Within LDA, B2PN (space group No. 115) is found to have a calculated band gap of 0.41 eV.
A neutral Mo vacancy in Mo2Ti2CN (space group No. 119) (30-atom cell, from the pure elements) was studied in GGA-PBEsol, where its formation energy equals 2.60 eV.
Within GGA-PBEsol, a W dopant on a Ta site in Ru2NbTa (space group No. 123) (1 in 8) is found to have a substitution energy of 1.18 eV.
La3YAl4O12 (space group Im-3m) was studied in SevenNet-0 (machine-learned potential), where its highest zone-centre vibration of the computed cell equals 738.1 cm⁻¹.
The (010) surface of ScVB2 (space group P21/m) (7.6 Å film) was studied in r²SCAN+rVV10, where its work function equals 3.63 eV.
A 2D sheet of ZrHfSe2Te2 (space group No. 10) (2 layers) was studied in PBE+D3(BJ), where its work function equals 4.94 eV.
The (11-20) surface of CrP (space group P63/mmc) (4.5 Å film) was studied in LDA (remark: doubtful), where its mean distance to the nearest neighbour equals 2.195 Å, its distance between the film's outermost nuclei equals 3.138 Å and its shortest distance between two atoms equals 2.170 Å.
Experiment gives unstrained PtS (tetragonal, P42/mmc) a = 3.477 Å. PtS (space group P42/mmc) (under -0.75% of biaxial strain in the (001) plane) was studied in GGA-PBEsol, where its lattice constant a equals 3.449 Å and its lattice constant c equals 6.106 Å.
Within PET-MAD-S 1.6+D3(BJ) (machine-learned potential), the monoclinic NbLaO4 (010) surface (11.4 Å film) is found to have a surface energy of 1.18 J/m².
Within GGA-PBE, NbTiN2 (space group No. 187) is found to have a density of states within about 0.2 eV of the Fermi level of 0.467 states/eV per atom, a mean Fermi velocity of 2.242 10⁵ m/s, a spin polarisation near the Fermi level of -19.07 %, a shear modulus (Hill average) of 179.1 GPa, a Young's modulus (Hill average) of 441.2 GPa and an elastic constant C11 of 521.2 GPa.
Within GGA-PBE, a Mn dopant on a Cu site in Cu2O (space group No. 224) (1 in 32) is found to have a lattice constant a of 4.309 Å, a mean distance from the doped site to its 2 nearest neighbours of 1.901 Å and a change in volume per atom of 0.622 %.
Within WC, TaY3O7 (space group No. 63) (remark: doubtful: it includes the strain energy of another functional's geometry) is found to have a formation energy of -3.48 eV per atom.